transition-state theory on rev-vdW-DF2//r2SCAN+rVV10 (no better than guessing on published processes) run on pristine TiN(100) compared to amorphous Si3N4 bearing NH2 (4.3 nm⁻²) and NH (4.3 nm⁻²), initial uptake of tricarbonyl(trimethylenemethane)ruthenium after the inhibitor HCOOH (100 Pa; a layer with a one-molecule gap in each cell wherever it stays), 10 Pa precursor partial pressure (remark: this method missed its lab check on sticking probabilities; first steps on ideal surfaces, not a film's selectivity; one patch of a glass that a learned potential made; the limits are for a further step that takes 1 s or no time; the slab has a lower form; this approach missed its lab check on selectivity; uptake on Si3N4 may be too low; uptake on TiN(100) may be too low) finished: lower limit of log10 of the uptake rate on TiN(100) over that on Si3N4 at 150 °C = -4.2, lower limit of log10 of the uptake rate on TiN(100) over that on Si3N4 at 250 °C = -3.7, lower limit of log10 of the uptake rate on TiN(100) over that on Si3N4 at 350 °C = -3.4, upper limit of lg(R_TiN(100)/R_Si3N4) at T = 150 °C = 3.3, upper limit of lg(R_TiN(100)/R_Si3N4) at T = 250 °C = 2.3, upper limit of lg(R_TiN(100)/R_Si3N4) at T = 350 °C = 1.6